Crystal & Space group & Functional & Remark & Calculated band gap [eV] \\
\hline
hexagonal Eu9MgB20O41S2 & P6_3/m, No. 176 & RPBE & it relaxed far from the starting structure & 0.00 \\
CsNO3-II & - & PBE0 & - & 6.34 \\
orthorhombic CaAl2Si2O7(OH)2·H2O & Cmcm, No. 63 & HSE06+D3 & - & 7.36 \\
Ca2Fe2O5 & Pnma & r2SCANh & - & 2.66 \\